Relaxed structures from a DFT study of the Ga vacancy at the Ga core of the Lomer edge dislocation in GaP (F-43m)

They can include metastable forms and reference structures, such as a clean host or a free molecule. Learned potentials proposed many of the starting structures, and made any amorphous part.

The defect in the dipole's cell (Ga279P280, net moment 1 μB), relaxed in r2SCAN:
559
Lattice="19.1433 -19.3605 -1.9294 19.1434 19.3605 1.9258 0 0 15.4207" pbc="T T T"
P 17.702 -4.759 -0.054
Ga 19.177 -17.297 -0.001
P 17.373 -15.863 -0.001
P 21.19 -15.914 -0.001
Ga 19.662 -11.761 -0.003
Ga 23.497 -11.797 -0.002
Ga 15.919 -11.662 -0.003
Ga 12.158 -11.5 -0.003
P 21.598 -10.38 -0.004
P 25.494 -10.449 -0.002
P 10.211 -10.258 -0.003
P 17.827 -10.324 -0.005
P 14.09 -10.249 -0.005
Ga 8.296 -6.435 0.005
Ga 12.145 -6.415 0
Ga 15.917 -6.252 -0.029
Ga 19.604 -6.195 -0.007
Ga 23.466 -6.21 0.002
Ga 27.388 -6.123 0
Ga 31.331 -6.123 -0.002
P 10.214 -5.184 0.016
P 6.471 -5.028 0.002
P 13.969 -5.004 -0.007
P 21.496 -4.835 0.008
P 25.372 -4.775 0.001
P 33.359 -4.771 -0.002
P 29.362 -4.654 -0.003
Ga 9.011 -1.167 0.03
Ga 11.431 -1.168 0.028
Ga 5.332 -0.782 0.007
Ga 15.123 -0.765 -0.006
Ga 18.981 -0.752 -0.038
Ga 1.477 -0.712 0.002
Ga 22.841 -0.686 -0.008
Ga 35.88 -0.668 -0.003
Ga 26.787 -0.579 -0.003
Ga 31.928 -0.574 -0.003
P 18.796 -18.644 1.926
Ga 17.591 -14.5 1.926
Ga 21.401 -14.544 1.926
P 23.409 -13.195 1.926
P 19.548 -13.13 1.926
P 15.844 -12.986 1.926
Ga 10.216 -8.968 1.926
Ga 17.832 -8.98 1.922
Ga 21.603 -8.987 1.923
Ga 25.49 -9.02 1.927
Ga 29.352 -9.021 1.926
Ga 14.094 -8.947 1.918
P 8.266 -7.728 1.93
P 12.153 -7.704 1.927
P 15.968 -7.587 1.906
P 19.695 -7.575 1.92
P 23.541 -7.613 1.928
P 27.423 -7.558 1.927
Ga 10.214 -3.885 1.932
Ga 6.58 -3.716 1.93
Ga 13.858 -3.703 1.927
Ga 17.483 -3.47 1.917
Ga 21.296 -3.454 1.926
Ga 25.23 -3.374 1.926
Ga 33.488 -3.373 1.925
Ga 29.356 -3.223 1.925
P 8.458 -2.432 1.933
P 11.969 -2.434 1.934
P 4.924 -2.127 1.929
P 15.51 -2.115 1.921
P 19.3 -2.06 1.93
P 23.156 -2.037 1.928
P 35.568 -2.032 1.925
P 27.161 -1.928 1.926
P 31.56 -1.926 1.925
Ga 7.871 1.848 1.933
Ga 12.566 1.841 1.929
Ga 3.893 2.02 1.93
Ga 16.54 2 1.907
Ga 20.39 2.05 1.927
Ga 24.181 2.107 1.923
Ga 34.536 2.123 1.925
Ga 27.71 2.575 1.926
Ga 31.009 2.576 1.925
P 10.207 2.996 1.929
P 5.995 3.337 1.928
P 14.429 3.337 1.925
P 18.379 3.436 1.926
P 22.198 3.478 1.924
P 25.763 3.764 1.925
P 32.952 3.775 1.925
P 29.36 4.124 1.926
Ga 8.269 7.43 1.93
Ga 12.14 7.432 1.934
Ga 16.067 7.546 1.923
Ga 19.905 7.567 1.92
Ga 23.638 7.652 1.908
Ga 27.415 7.844 1.921
P 10.207 8.896 1.931
P 14.071 8.905 1.928
P 17.972 8.96 1.924
P 21.741 9.007 1.921
P 25.471 9.072 1.917
Ga 23.693 13.042 1.925
Ga 16.118 13.147 1.927
Ga 19.973 13.129 1.927
P 18.101 14.53 1.927
P 21.91 14.515 1.927
Ga 19.177 -17.297 3.853
P 17.373 -15.862 3.854
P 21.19 -15.914 3.853
Ga 19.66 -11.759 3.854
Ga 23.495 -11.797 3.853
Ga 15.918 -11.66 3.855
Ga 12.164 -11.491 3.856
P 25.496 -10.453 3.852
P 21.596 -10.378 3.853
P 10.213 -10.255 3.857
P 17.824 -10.319 3.854
P 14.097 -10.236 3.855
Ga 8.294 -6.428 3.854
Ga 12.133 -6.41 3.854
Ga 15.888 -6.296 3.853
Ga 19.601 -6.212 3.853
Ga 23.459 -6.207 3.853
Ga 27.385 -6.122 3.853
Ga 31.33 -6.124 3.853
P 10.208 -5.172 3.854
P 6.464 -5.029 3.855
P 13.965 -5.016 3.854
P 17.669 -4.826 3.853
P 21.481 -4.827 3.853
P 25.364 -4.77 3.853
P 33.357 -4.771 3.853
P 29.36 -4.654 3.853
Ga 9.007 -1.18 3.855
Ga 11.427 -1.18 3.855
Ga 5.332 -0.784 3.855
Ga 15.108 -0.785 3.854
Ga 1.476 -0.712 3.855
Ga 18.955 -0.711 3.853
Ga 22.838 -0.676 3.854
Ga 35.88 -0.668 3.852
Ga 26.789 -0.577 3.853
Ga 31.929 -0.574 3.853
P 7.433 0.521 3.855
P 12.998 0.519 3.854
P 3.526 0.67 3.855
P 16.905 0.675 3.854
P 20.78 0.711 3.854
P 24.666 0.78 3.854
P 34.055 0.789 3.852
P 28.24 1.294 3.853
P 30.481 1.297 3.853
Ga 10.209 4.465 3.854
Ga 6.156 4.725 3.855
Ga 14.266 4.713 3.854
Ga 18.164 4.797 3.854
Ga 21.978 4.838 3.854
Ga 25.666 5.084 3.853
Ga 33.052 5.098 3.853
Ga 29.364 5.372 3.854
P 8.25 5.979 3.854
P 12.169 5.977 3.854
P 16.156 6.155 3.855
P 20.02 6.21 3.854
P 23.725 6.351 3.853
P 27.424 6.568 3.853
P 31.296 6.583 3.854
Ga 14.081 10.335 3.854
Ga 17.967 10.348 3.854
Ga 21.74 10.345 3.853
Ga 25.481 10.36 3.854
P 16.039 11.743 3.854
P 23.617 11.724 3.853
P 12.15 11.8 3.854
P 19.877 11.759 3.854
Ga 18.281 15.906 3.854
Ga 22.099 15.875 3.855
P 20.282 17.296 3.854
P 18.797 -18.644 5.781
Ga 17.589 -14.501 5.781
Ga 21.4 -14.545 5.781
P 23.408 -13.196 5.781
P 19.546 -13.13 5.781
P 15.841 -12.987 5.783
Ga 10.218 -8.964 5.785
Ga 17.832 -8.98 5.785
Ga 21.603 -8.987 5.783
Ga 25.491 -9.022 5.778
Ga 29.354 -9.025 5.777
Ga 14.095 -8.946 5.79
P 8.272 -7.719 5.782
P 12.154 -7.701 5.782
P 15.968 -7.586 5.801
P 19.696 -7.575 5.786
P 23.542 -7.614 5.777
P 27.424 -7.56 5.778
Ga 10.214 -3.885 5.777
Ga 6.581 -3.715 5.78
Ga 13.859 -3.703 5.781
Ga 17.483 -3.47 5.789
Ga 21.296 -3.454 5.78
Ga 25.231 -3.374 5.78
Ga 33.487 -3.373 5.78
Ga 29.356 -3.223 5.781
P 8.459 -2.432 5.776
P 11.969 -2.434 5.775
P 4.925 -2.127 5.782
P 15.51 -2.115 5.787
P 19.3 -2.061 5.776
P 23.156 -2.037 5.779
P 35.568 -2.032 5.78
P 27.161 -1.929 5.78
P 31.56 -1.926 5.78
Ga 7.872 1.848 5.777
Ga 12.566 1.841 5.78
Ga 3.892 2.02 5.781
Ga 16.54 2 5.801
Ga 20.39 2.05 5.781
Ga 24.181 2.107 5.785
Ga 34.536 2.123 5.78
Ga 27.71 2.575 5.78
Ga 31.009 2.577 5.781
P 10.207 2.996 5.78
P 5.995 3.336 5.782
P 14.428 3.337 5.784
P 18.379 3.436 5.783
P 22.198 3.478 5.785
P 25.763 3.764 5.781
P 32.952 3.776 5.78
P 29.36 4.124 5.781
Ga 8.27 7.427 5.779
Ga 12.141 7.431 5.775
Ga 16.068 7.546 5.786
Ga 19.906 7.568 5.788
Ga 23.637 7.651 5.798
Ga 27.417 7.846 5.785
P 10.207 8.894 5.778
P 14.072 8.904 5.781
P 17.972 8.96 5.785
P 21.742 9.009 5.786
P 25.471 9.071 5.79
Ga 23.691 13.042 5.781
Ga 16.117 13.147 5.782
Ga 19.972 13.13 5.782
P 18.099 14.53 5.781
P 21.908 14.515 5.781
Ga 19.176 -17.297 7.708
P 17.371 -15.864 7.709
P 21.19 -15.915 7.709
Ga 19.662 -11.761 7.71
Ga 23.496 -11.797 7.708
Ga 15.918 -11.662 7.711
Ga 12.157 -11.5 7.711
P 21.597 -10.38 7.709
P 25.493 -10.449 7.708
P 10.211 -10.257 7.711
P 17.826 -10.323 7.712
P 14.089 -10.249 7.713
Ga 8.298 -6.43 7.708
Ga 12.146 -6.413 7.71
Ga 15.918 -6.252 7.736
Ga 19.604 -6.195 7.714
Ga 23.466 -6.211 7.703
Ga 27.388 -6.125 7.705
Ga 31.33 -6.124 7.708
P 10.217 -5.181 7.696
P 6.472 -5.026 7.709
P 13.971 -5.004 7.716
P 21.497 -4.835 7.698
P 25.372 -4.776 7.704
P 33.358 -4.771 7.708
P 29.362 -4.654 7.708
Ga 9.011 -1.168 7.681
Ga 11.432 -1.17 7.683
Ga 5.332 -0.782 7.704
Ga 15.124 -0.765 7.715
Ga 18.981 -0.753 7.744
Ga 1.477 -0.712 7.709
Ga 22.841 -0.686 7.715
Ga 35.88 -0.668 7.707
Ga 26.787 -0.579 7.709
Ga 31.928 -0.574 7.708
P 7.433 0.524 7.706
P 12.996 0.529 7.713
P 3.527 0.671 7.71
P 16.915 0.69 7.742
P 20.787 0.704 7.696
P 24.665 0.776 7.71
P 34.055 0.788 7.707
P 28.237 1.292 7.707
P 30.478 1.295 7.708
Ga 10.198 4.477 7.697
Ga 6.155 4.723 7.709
Ga 14.234 4.737 7.699
Ga 18.158 4.78 7.725
Ga 21.94 4.776 7.749
Ga 25.655 5.074 7.716
Ga 33.048 5.097 7.709
Ga 29.357 5.369 7.709
P 8.243 5.984 7.707
P 12.15 5.995 7.699
P 16.148 6.149 7.712
P 20.012 6.196 7.718
P 23.694 6.311 7.731
P 27.414 6.561 7.712
P 31.291 6.58 7.707
Ga 14.079 10.334 7.71
Ga 17.965 10.35 7.712
Ga 21.738 10.351 7.713
Ga 25.487 10.373 7.712
P 16.037 11.744 7.71
P 23.617 11.728 7.711
P 12.149 11.8 7.709
P 19.875 11.762 7.71
Ga 18.281 15.906 7.709
Ga 22.099 15.875 7.708
P 20.282 17.296 7.708
P 17.702 -4.759 7.759
P 18.801 -18.645 9.637
Ga 17.589 -14.502 9.637
Ga 21.4 -14.546 9.636
P 23.408 -13.195 9.636
P 19.547 -13.132 9.636
P 15.841 -12.99 9.637
Ga 10.218 -8.966 9.638
Ga 14.092 -8.951 9.639
Ga 17.84 -8.978 9.639
Ga 21.606 -8.984 9.636
Ga 25.488 -9.016 9.636
Ga 29.353 -9.024 9.635
P 8.274 -7.718 9.637
P 12.154 -7.702 9.638
P 15.967 -7.597 9.644
P 19.702 -7.572 9.639
P 23.541 -7.606 9.637
P 27.424 -7.558 9.635
Ga 10.227 -3.922 9.626
Ga 6.574 -3.721 9.64
Ga 13.896 -3.69 9.644
Ga 21.29 -3.438 9.605
Ga 25.241 -3.38 9.632
Ga 33.489 -3.373 9.635
Ga 29.358 -3.221 9.636
P 8.484 -2.449 9.596
P 11.964 -2.444 9.6
P 4.933 -2.122 9.635
P 23.183 -2.061 9.628
P 35.57 -2.032 9.635
P 27.167 -1.931 9.635
P 31.562 -1.927 9.635
Ga 7.881 1.854 9.623
Ga 12.511 1.863 9.623
Ga 3.895 2.021 9.635
Ga 24.15 2.085 9.649
Ga 34.532 2.123 9.635
Ga 27.694 2.569 9.635
Ga 30.999 2.574 9.638
P 10.187 3.015 9.628
P 5.999 3.334 9.639
P 14.354 3.375 9.623
P 18.345 3.402 9.641
P 25.737 3.746 9.64
P 32.944 3.772 9.636
P 29.346 4.119 9.635
Ga 8.268 7.43 9.636
Ga 12.137 7.432 9.634
Ga 16.063 7.542 9.64
Ga 19.901 7.567 9.643
Ga 23.64 7.659 9.643
Ga 27.414 7.845 9.638
P 10.205 8.896 9.635
P 14.069 8.904 9.637
P 17.967 8.959 9.639
P 21.738 9.009 9.639
P 25.473 9.077 9.639
Ga 23.693 13.045 9.638
Ga 16.117 13.148 9.637
Ga 19.972 13.132 9.637
P 18.1 14.531 9.637
P 21.91 14.517 9.636
Ga 17.574 -3.328 9.707
P 15.525 -2.08 9.657
P 19.441 -1.926 9.738
Ga 20.288 1.875 9.711
Ga 16.428 2.044 9.686
P 22.112 3.366 9.686
Ga 19.176 -17.297 11.565
P 17.371 -15.864 11.564
P 21.191 -15.915 11.563
Ga 19.663 -11.761 11.564
Ga 23.496 -11.796 11.564
Ga 15.919 -11.663 11.564
Ga 12.158 -11.501 11.564
P 21.598 -10.378 11.563
P 25.494 -10.448 11.564
P 10.211 -10.258 11.564
P 17.828 -10.325 11.564
P 14.089 -10.25 11.564
Ga 8.3 -6.431 11.565
Ga 12.145 -6.413 11.565
Ga 15.913 -6.264 11.564
Ga 19.626 -6.188 11.564
Ga 23.452 -6.193 11.563
Ga 27.387 -6.123 11.564
Ga 31.331 -6.124 11.563
P 10.217 -5.175 11.566
P 6.472 -5.028 11.566
P 13.971 -5.006 11.565
P 17.7 -4.788 11.563
P 21.496 -4.799 11.564
P 25.372 -4.773 11.563
P 33.359 -4.771 11.563
P 29.362 -4.654 11.563
Ga 8.89 -1.289 11.566
Ga 11.536 -1.28 11.567
Ga 5.333 -0.791 11.566
Ga 1.481 -0.713 11.566
Ga 15.134 -0.696 11.565
Ga 22.764 -0.737 11.564
Ga 35.88 -0.668 11.563
Ga 26.762 -0.586 11.563
Ga 31.926 -0.575 11.563
P 20.505 0.285 11.565
P 7.467 0.53 11.566
P 12.912 0.555 11.566
P 3.537 0.674 11.566
P 24.605 0.74 11.564
P 16.872 0.774 11.565
P 34.054 0.788 11.562
P 28.221 1.288 11.562
P 30.466 1.289 11.563
Ga 10.194 4.478 11.565
Ga 6.154 4.725 11.565
Ga 14.227 4.734 11.565
Ga 18.154 4.768 11.565
Ga 21.949 4.795 11.564
Ga 25.653 5.074 11.563
Ga 33.047 5.095 11.563
Ga 29.353 5.366 11.563
P 8.241 5.986 11.565
P 12.145 5.997 11.565
P 16.145 6.145 11.565
P 20.006 6.194 11.565
P 23.7 6.322 11.564
P 27.413 6.56 11.563
P 31.287 6.575 11.563
Ga 14.077 10.334 11.565
Ga 17.964 10.35 11.565
Ga 21.737 10.351 11.564
Ga 25.488 10.374 11.564
P 16.036 11.744 11.565
P 23.616 11.728 11.564
P 12.148 11.8 11.565
P 19.874 11.762 11.564
Ga 18.283 15.907 11.564
Ga 22.102 15.874 11.563
P 20.288 17.298 11.564
Ga 17.573 -3.328 13.418
P 19.44 -1.923 13.387
Ga 20.288 1.875 13.418
Ga 16.428 2.044 13.443
P 22.112 3.366 13.443
P 18.797 -18.644 13.492
Ga 17.59 -14.502 13.491
Ga 21.401 -14.546 13.492
P 23.409 -13.196 13.49
P 19.548 -13.132 13.491
P 15.841 -12.99 13.491
Ga 10.218 -8.967 13.491
Ga 14.092 -8.951 13.489
Ga 17.84 -8.978 13.489
Ga 21.606 -8.984 13.491
Ga 25.489 -9.016 13.491
Ga 29.353 -9.024 13.493
P 8.274 -7.718 13.493
P 12.154 -7.702 13.492
P 15.967 -7.597 13.484
P 19.702 -7.572 13.488
P 23.541 -7.606 13.489
P 27.425 -7.558 13.492
Ga 10.225 -3.924 13.507
Ga 6.573 -3.723 13.492
Ga 13.895 -3.691 13.485
Ga 21.289 -3.437 13.522
Ga 25.241 -3.379 13.494
Ga 33.49 -3.373 13.491
Ga 29.358 -3.221 13.49
P 8.483 -2.45 13.536
P 11.963 -2.446 13.533
P 4.932 -2.123 13.496
P 15.524 -2.08 13.472
P 23.183 -2.061 13.5
P 35.571 -2.032 13.49
P 27.167 -1.93 13.491
P 31.562 -1.927 13.491
Ga 7.882 1.854 13.508
Ga 12.511 1.863 13.507
Ga 3.896 2.021 13.497
Ga 24.15 2.085 13.478
Ga 34.532 2.122 13.49
Ga 27.693 2.567 13.491
Ga 30.998 2.574 13.488
P 10.187 3.016 13.502
P 5.999 3.334 13.492
P 14.354 3.376 13.508
P 18.345 3.402 13.489
P 25.737 3.746 13.487
P 32.944 3.771 13.489
P 29.344 4.117 13.49
Ga 8.268 7.431 13.495
Ga 12.137 7.432 13.496
Ga 16.063 7.542 13.489
Ga 19.9 7.567 13.486
Ga 23.639 7.659 13.485
Ga 27.414 7.844 13.489
P 10.205 8.897 13.495
P 14.069 8.904 13.493
P 17.967 8.959 13.491
P 21.738 9.008 13.489
P 25.473 9.077 13.489
Ga 23.691 13.043 13.491
Ga 16.117 13.148 13.492
Ga 19.972 13.131 13.492
P 18.101 14.532 13.492
P 21.911 14.518 13.492
P 7.432 0.524 15.425
P 12.996 0.529 15.417
P 3.527 0.671 15.422
P 16.915 0.691 15.386
P 20.787 0.704 15.433
P 24.665 0.776 15.418
P 34.055 0.788 15.418
P 28.237 1.292 15.42
P 30.478 1.295 15.418
Ga 10.198 4.478 15.433
Ga 6.155 4.723 15.422
Ga 14.233 4.738 15.431
Ga 18.157 4.78 15.405
Ga 21.94 4.776 15.38
Ga 25.654 5.073 15.411
Ga 33.048 5.095 15.416
Ga 29.355 5.366 15.416
P 8.242 5.986 15.424
P 12.15 5.996 15.431
P 16.148 6.149 15.418
P 20.012 6.196 15.411
P 23.693 6.311 15.397
P 27.413 6.56 15.415
P 31.288 6.575 15.416
Ga 14.079 10.334 15.42
Ga 21.738 10.35 15.416
Ga 17.965 10.35 15.418
Ga 25.488 10.373 15.415
P 16.037 11.744 15.42
P 23.617 11.727 15.418
P 12.149 11.8 15.421
P 19.875 11.762 15.419
Ga 18.284 15.906 15.42
Ga 22.102 15.873 15.421
P 20.288 17.297 15.42
